According to r2SCAN on HSE06 geometries, the O_{P}-O_{P} associate in InP (charge +1, spin 1/2, about Cs symmetry, nucleus: P with 4 In at 2.55 to 2.58 Å, 6.14 Å from the atom with the most spin) (remark: this charge is never the stable one; the isotropic part lacks core polarization) has an isotropic component of the phosphorus-31 hyperfine tensor of 7.81 MHz and a ³¹P anisotropic hyperfine coupling constant b (A∥ = a + 2b) of 3.57 MHz.